Computed values

Calculations on a lone Pt adatom at a step of Rh(100) whose edge runs along a close-packed row with transition-state theory on r2SCAN+rVV10 with PBEsol's prefactor (remark: this method missed its lab check on barriers; the program warned about an electronic state; the slab's magnetism may be an artefact) yield a terrace hopping rate per path at 25 °C of 4.6e-06 s⁻¹, a terrace hopping rate per path at 100 °C of 0.016 s⁻¹, a terrace hopping rate per path at 250 °C of 180 s⁻¹ and a terrace hopping rate per path at 400 °C of 32000 s⁻¹.
Calculations on an isolated Fe adatom at the A-type step (square microfacet) of Os(0001) with transition-state theory on RPBE with r2SCAN+rVV10's prefactor (remark: the same calculation in r2SCAN+rVV10 missed its lab check on barriers) yield a terrace hopping rate per path at 25 °C of 2.9e+07 s⁻¹, a terrace hopping rate per path at 100 °C of 2.9e+08 s⁻¹, a terrace hopping rate per path at 250 °C of 4.1e+09 s⁻¹ and a terrace hopping rate per path at 400 °C of 1.8e+10 s⁻¹.
Calculations on a lone Co adatom at a step of Ni(100) whose edge runs along a close-packed row with transition-state theory on RPBE (remark: the same calculation in r2SCAN+rVV10 missed its lab check on barriers) yield a terrace hopping rate per path at 25 °C of 0.47 s⁻¹, a terrace hopping rate per path at 100 °C of 190 s⁻¹, a terrace hopping rate per path at 250 °C of 180000 s⁻¹ and a terrace hopping rate per path at 400 °C of 8.2e+06 s⁻¹.
Calculations on a single Zn adatom at a B-type step on Zn(0001) with transition-state theory on RPBE with r2SCAN+rVV10's prefactor (remark: the same calculation in r2SCAN+rVV10 missed its lab check on barriers; only a scale, as the barrier is under 3 kT) yield a terrace hopping rate per path at 25 °C of 4.4e+11 s⁻¹, a terrace hopping rate per path at 100 °C of 4.9e+11 s⁻¹, a terrace hopping rate per path at 250 °C of 5.5e+11 s⁻¹ and a terrace hopping rate per path at 400 °C of 5.9e+11 s⁻¹.
With transition-state theory on PBEsol with r2SCAN+rVV10's prefactor, we obtain for a lone Ni adatom at a step of Ag(100) whose edge runs along a close-packed row (remark: the same calculation in r2SCAN+rVV10 missed its lab check on barriers; the adatom is metastable, as it's lower once it enters or rearranges the surface; functionals disagree on its spin) a terrace hopping rate per path at 25 °C of 0.00079 s⁻¹, a terrace hopping rate per path at 100 °C of 1.1 s⁻¹, a terrace hopping rate per path at 250 °C of 4500 s⁻¹ and a terrace hopping rate per path at 400 °C of 450000 s⁻¹.
With transition-state theory on r2SCAN+rVV10, we obtain for a single Ag adatom at an A step (with a square microfacet) of Cu(111) (remark: this method missed its lab check on barriers; only a scale, as the barrier is under 3 kT) a terrace hopping rate per path at 25 °C of 1.7e+11 s⁻¹, a terrace hopping rate per path at 100 °C of 2.5e+11 s⁻¹, a terrace hopping rate per path at 250 °C of 4e+11 s⁻¹ and a terrace hopping rate per path at 400 °C of 5.1e+11 s⁻¹.
Calculations on a lone Zr adatom at a step of Mo(110) whose edge runs along a close-packed row with transition-state theory on r2SCAN+rVV10 (remark: this method missed its lab check on barriers; the slab's magnetism may be an artefact) yield a terrace hopping rate per path at 25 °C of 8.3e+06 s⁻¹, a terrace hopping rate per path at 100 °C of 9.6e+07 s⁻¹, a terrace hopping rate per path at 250 °C of 1.6e+09 s⁻¹ and a terrace hopping rate per path at 400 °C of 7.5e+09 s⁻¹.
Calculations on an isolated Sb adatom at the A-type step (square microfacet) of Pd(111) with transition-state theory on RPBE with PBEsol's prefactor (remark: the same calculation in r2SCAN+rVV10 missed its lab check on barriers; the slab's magnetism may be an artefact) yield a terrace hopping rate per path at 25 °C of 5.5e+10 s⁻¹.
With transition-state theory on r2SCAN+rVV10, we obtain for a single Al adatom at an A-type step on Al(111) with 50% Sb in the edge row, at every other site (remark: this method missed its lab check on barriers; the adatom is metastable, as it's lower once it enters or rearranges the surface; the added element's arrangement is assumed; only a scale, as the barrier is under 3 kT) a terrace hopping rate per path at 25 °C of 5.7e+11 s⁻¹, a terrace hopping rate per path at 100 °C of 8.2e+11 s⁻¹, a terrace hopping rate per path at 250 °C of 1.2e+12 s⁻¹ and a terrace hopping rate per path at 400 °C of 1.6e+12 s⁻¹.
With transition-state theory on r2SCAN+rVV10, we obtain for an isolated Sb adatom at the A-type step (square microfacet) of Au(111) (remark: this method missed its lab check on barriers) a terrace hopping rate per path at 25 °C of 3.7e+09 s⁻¹, a terrace hopping rate per path at 100 °C of 1.4e+10 s⁻¹ and a terrace hopping rate per path at 250 °C of 6.1e+10 s⁻¹.
Calculations on one Sb adatom at the triangular-microfaceted B step of the Hf(0001) surface with transition-state theory on RPBE with PBEsol's prefactor (remark: the same calculation in r2SCAN+rVV10 missed its lab check on barriers; only a scale, as the barrier is under 3 kT) yield a terrace hopping rate per path at 250 °C of 1.1e+11 s⁻¹ and a terrace hopping rate per path at 400 °C of 2.1e+11 s⁻¹.
With transition-state theory on RPBE with r2SCAN+rVV10's prefactor, we obtain for a single Pt adatom at a step along the close-packed direction of Pt(100) (remark: the same calculation in r2SCAN+rVV10 missed its lab check on barriers) a terrace hopping rate per path at 25 °C of 0.00037 s⁻¹, a terrace hopping rate per path at 100 °C of 0.54 s⁻¹, a terrace hopping rate per path at 250 °C of 2200 s⁻¹ and a terrace hopping rate per path at 400 °C of 220000 s⁻¹.
With transition-state theory on RPBE with r2SCAN+rVV10's prefactor, we obtain for an isolated Mn adatom at the A-type step (square microfacet) of Mg(0001) (remark: the same calculation in r2SCAN+rVV10 missed its lab check on barriers; the adatom is metastable, as it's lower once it enters or rearranges the surface; only a scale, as the barrier is under 3 kT) a terrace hopping rate per path at 25 °C of 7.9e+11 s⁻¹, a terrace hopping rate per path at 100 °C of 8.7e+11 s⁻¹, a terrace hopping rate per path at 250 °C of 9.7e+11 s⁻¹ and a terrace hopping rate per path at 400 °C of 1e+12 s⁻¹.
With transition-state theory on r2SCAN+rVV10 with PBEsol's prefactor, we obtain for a lone Sb adatom at a step of Nb(110) whose edge runs along a close-packed row (remark: this method missed its lab check on barriers; the program warned about an electronic state; the slab's magnetism may be an artefact) a terrace hopping rate per path at 25 °C of 3.8e+06 s⁻¹, a terrace hopping rate per path at 100 °C of 5.2e+07 s⁻¹, a terrace hopping rate per path at 250 °C of 1e+09 s⁻¹ and a terrace hopping rate per path at 400 °C of 5.4e+09 s⁻¹.
With transition-state theory on r2SCAN+rVV10 with PBEsol's prefactor, we obtain for a lone Ni adatom at a step of V(110) whose edge runs along a close-packed row (remark: this method missed its lab check on barriers; the adatom is metastable, as it's lower once it enters or rearranges the surface) a terrace hopping rate per path at 25 °C of 4.1e+06 s⁻¹, a terrace hopping rate per path at 100 °C of 5.8e+07 s⁻¹, a terrace hopping rate per path at 250 °C of 1.2e+09 s⁻¹ and a terrace hopping rate per path at 400 °C of 6.2e+09 s⁻¹.
With transition-state theory on PBEsol with r2SCAN+rVV10's prefactor, we obtain for an isolated Ag adatom at the A-type step (square microfacet) of Ir(111) (remark: the same calculation in r2SCAN+rVV10 missed its lab check on barriers; only a scale, as the barrier is under 3 kT) a terrace hopping rate per path at 250 °C of 9.6e+10 s⁻¹ and a terrace hopping rate per path at 400 °C of 1.7e+11 s⁻¹.